1. B2 CoAl (Pm-3m), (110) surface, 6.0 Å film: PBE (remark: doubtful: it includes the strain energy of another functional's geometry) surface energy per unit area 2.2 J m-2
2. θ-TaN (P-6m2), (11-20) surface, 5.9 Å film: optB86b-vdW (remark: doubtful: it includes the strain energy of another functional's geometry) surface energy per unit area 3.5 J m-2
3. alpha-LiAlO2 (R-3m), (11-20) surface, 5.6 Å film: r²SCAN+D4 (remark: doubtful: it includes the strain energy of another functional's geometry) surface energy per unit area 2.4 J m-2
4. (010) In2GaAl2P5 surface (Cm, monoclinic), 4.0 Å thick film: r2SCAN (remark: doubtful: it includes the strain energy of another functional's geometry) surface energy per unit area 0.7 J m-2
5. (11-20) PbCdSSe surface (P3m1, trigonal), 8.1 Å thick film: PBE surface energy per unit area 0.2 J m-2
6. (100) Sc4AlN5 surface (C2/m, monoclinic), 13.5 Å thick film: optB86b-vdW (remark: doubtful: it includes the strain energy of another functional's geometry) surface energy per unit area 3.8 J m-2
7. (110) Li2AuGa surface (F-43m, cubic), 6.5 Å thick film: PET-OMat-S (machine-learned potential) surface energy per unit area 0.8 J m-2
8. (11-20) LiNbO3-type magnesium metasilicate surface, 7.3 Å thick film: r2SCAN surface energy per unit area 1.3 J m-2
9. (010) ZrTiSi2 surface (P21/m, monoclinic), 7.4 Å thick film: r2SCAN (remark: doubtful: it includes the strain energy of another functional's geometry) surface energy per unit area 1.9 J m-2
10. (001) thallium monochloride surface (Fm-3m, cubic), 13.1 Å thick film: PET-OMAD-S (machine-learned potential) surface energy per unit area 0.1 J m-2
11. (110) lithium vanadium oxyfluoride surface (C2/m, monoclinic), 7.9 Å thick film: r2SCAN surface energy per unit area 1.2 J m-2
12. (010) TaNbWC3 surface (Imm2, orthorhombic), 8.9 Å thick film: PET-MAD-S 1.6 (machine-learned potential) surface energy per unit area 1.2 J m-2
13. (001) rutile vanadium(IV) oxide surface (P42/mnm, tetragonal), 4.2 Å thick film: MACE-MPA-0 (machine-learned potential) surface energy per unit area 1.4 J m-2
14. Al2CS (R3m), (11-20) surface, 3.4 Å film: MACE-MPA-0 (machine-learned potential) surface energy per unit area 0.8 J m-2
15. (001) disilver carbonate surface (P21/m, monoclinic), 15.0 Å thick film: r2SCAN (remark: doubtful: it includes the strain energy of another functional's geometry) surface energy per unit area 0.5 J m-2
16. (100) rutile tin(IV) oxide surface (P42/mnm, tetragonal), 4.8 Å thick film: PBE+D3(BJ) (remark: doubtful: it includes the strain energy of another functional's geometry) surface energy per unit area 1.4 J m-2
17. Na3Ag2F5 (Immm), (010) surface, 4.9 Å film: PBE surface energy per unit area 0.2 J m-2
18. (110) BeNi surface (Pm-3m, cubic), 5.5 Å thick film: SevenNet-0 (machine-learned potential) surface energy per unit area 2.3 J m-2
19. (010) IrPtGe2 surface (Pmc21, orthorhombic), 12.5 Å thick film: PBE surface energy per unit area 1.6 J m-2
20. (11-20) CoPtCu surface (P3m1, trigonal), 4.0 Å thick film: EAM (force field) surface energy per unit area 2.5 J m-2
21. (11-20) zinc silicon nitride surface (R3m, rhombohedral), 9.3 Å thick film: MACE-MPA-0 (machine-learned potential) surface energy per unit area 0.9 J m-2
22. (100) ε-Au3In surface, 9.4 Å thick film: PBE (remark: doubtful: it includes the strain energy of another functional's geometry) surface energy per unit area 0.7 J m-2
23. (001) β-ruthenium tetraphosphide surface, 4.7 Å thick film: PBE surface energy per unit area 1.3 J m-2
24. (11-20) Cd4S3Se surface (P3m1, trigonal), 4.2 Å thick film: PBE surface energy per unit area 0.2 J m-2